Computed values

| crystal | symmetry | system | method | remark | result |
|---|---|---|---|---|---|
| BeTe | F-43m | in shear on (111) along [-1-12], other stresses relaxed | r²SCAN | this method missed its lab check | ideal shear strength (first peak of the true stress) 10.8 GPa; ratio of the ideal strength to the shear modulus 0.298 |
| BN | F-43m | O on N's site next to interstitial H, charge +1, spin 1/2, about C3v symmetry, nucleus: N with 4 B at 1.51 to 1.57 Å, 2.05 Å from the atom with the most spin, mean of 3 alike | r²SCAN on HSE06 geometries | this charge is never the stable one; in a test radical the isotropic part was over 25% off the all-electron value | isotropic ¹⁴N hyperfine coupling a 3.98 MHz; axial ¹⁴N hyperfine coupling b (A∥ = a + 2b) 2.89 MHz |
| Ru(EtCp)2 adsorbed on Ru(10-15) precovered with 5.9 NH per nm² | - | slab cell with a surface area of 1.69 nm² | optB88-vdW//rev-vdW-DF2 | the same calculation in rev-vdW-DF2 missed its lab check on clean surfaces; the layer rearranges into a higher form than its reference, and a lower one may exist; an adsorbate's ring lies on the surface, and has nearly left its metal; an adsorbed state may be short-lived; the search may have missed a lower arrangement of the layer | adsorption energy (negative if bound) -1.22 eV; change in adsorption energy from the clean surface (positive if weaker) 1.64 eV |
| germanium (111) surface, fully hydrogen-terminated with one H per top Ge atom, after adsorbing 2.4 HCl per nm² | - | 1.25 nm² slab cell | HSE06//r²SCAN+rVV10 | a rebuilt layer, which a real surface needn't reach; r2SCAN+rVV10 missed its lab check on level shifts | highest occupied level of the slab's upper half (relative to vacuum) -5.51 eV; lowest unoccupied level of the slab's upper half (relative to vacuum) -4.23 eV |
| the aqueous cleavage of the Ge-O bond of GeH(SiH3)2-OH (a cluster model of SiGe) by acid hydrolysis with H3O⁺ | - | 3 further explicit waters, etchant at 1 mol/L, associative path | ωB97M-V/C-PCM//B3LYP-D4 | this method missed its lab check; the change with temperature is unreliable | log10 of the Eyring rate per bond in s⁻¹ (80 °C, 1 mol/L of etchant) 8.4; log10 of the Eyring rate per bond in s⁻¹ (160 °C, 1 mol/L of etchant) 7.5 |
| α-AlF3(01-12), six-coordinated site | - | reaction Al* + 3 F* + 3 SiH4(g) → Al vacancy + AlH3(g) + 3 SiH3F(g) at a top Al atom (originally bonded to 6 F), 1.92 nm² slab cell | HSE06-D3(BJ)//r²SCAN+rVV10 | r2SCAN+rVV10 missed its lab check on which materials etch | overall reaction energy per atom removed 7.12 eV |
| MgF2 (110) | - | top Mg atom (originally bonded to 5 F) carrying 1 Me2amd (the surface has 1 F fewer; Me2amd = N,N'-dimethylacetamidinate), 1.58 nm² slab cell | r²SCAN+rVV10 | - | Bader charge of the Mg atom 1.78 e; total Bader charge of the ligands -0.82 e; outward displacement of the Mg atom 0.12 Å; length of the Mg atom's shortest bond to the surface 2.00 Å; number of the Mg atom's remaining bonds to the surface 5 |
| bixbyite Sc2O3 | - | F_O–V_O center, charge -1, atom: F with 4 Sc at 2.14 to 2.55 Å and 4 O at 2.67 to 2.76 Å, part of the defect | HSE06 ΔSCF on r²SCAN geometries | such values missed their lab check, which had only other elements | core-level F 1s binding-energy shift (relative to F on O's site at charge +1) -0.89 eV |
| amorphous indium zinc oxide with an atomic In:Zn ratio of 5:1 | - | O atom (bonded to 3 In and 1 Zn; 2.85 Å from the defect) at an O vacancy holding one H (charge +1; as H on metal; the missing O was bonded to 2 In and 1 Zn; nearest metals Zn at 1.9 Å, In at 2.2 Å, In at 2.5 Å, Zn at 3.2 Å and In at 3.2 Å) | HSE06 on r²SCAN geometries | such values missed their lab check; a learned potential made the glass | quadrupole coupling C_Q of ¹⁷O 1.54 MHz |
| the gas-phase addition RuOF4 + HI → Ru(OH)F4I | - | - | ωB97M-V//ωB97X-D3(BJ) | not checked against measurements; spin-contaminated | reaction enthalpy at 298 K -68.1 kJ/mol; Gibbs energy of reaction at 100 °C and 1 bar -26.1 kJ/mol; Gibbs energy of reaction at 200 °C and 1 bar -14.6 kJ/mol; Gibbs energy of reaction at 300 °C and 1 bar -3.2 kJ/mol; Gibbs energy of reaction at 400 °C and 1 bar 8.1 kJ/mol |
| hydroxylated α-Al2O3(0001), with 15.3 bridging OH per nm² | - | ordered monolayer of the silanetriol C6H7F9O3Si (O-H* + R-Si(OH)3 → O-Si(OH)2R* + H2O, R = 1H,1H,2H,2H-perfluorohexyl) | rev-vdW-DF2 | this kind of calculation missed its lab check; the silanes aren't cross-linked | packing density with the lowest energy per molecule (out of 2.56 and 3.41) 3.41 molecules/nm² |
| Si | Fd-3m, no. 227 | interstitial gallium atom at the Frank partial dislocation bounding an extrinsic stacking fault, Burgers vector 1/3⟨111⟩, line along ⟨110⟩, fault plane (111), core structure: 5/7 ring, with every atom fourfold, one defect per 15.4 Å of line | HSE06 on r²SCAN geometries | the same calculation in r2SCAN missed its lab check | binding energy to the dislocation (positive if they attract, charge +1) 1.51 eV |